{"formula": "Zr31N32", "sg": "Pm-3m, cubic", "xc": "r²SCAN", "B0 [GPa]": 257}
{"formula": "Rb2Sc6Te9", "sg": "P63/mcm", "xc": "r2SCAN+rVV10", "formation enthalpy [eV/atom]": -1.4}
{"formula": "InCdNaI2Br2", "sg": "Pnma, orthorhombic", "xc": "r²SCAN", "G [GPa]": 3, "E-modulus [GPa]": 7}
{"formula": "Na6SeS5", "sg": "P31m, trigonal", "xc": "r2SCAN+rVV10", "ρ_calc [g/cm3]": 2.34, "energy above the lowest-energy combination of other phases [meV/atom]": 14, "cohesive energy per atom [eV/atom]": 3.07}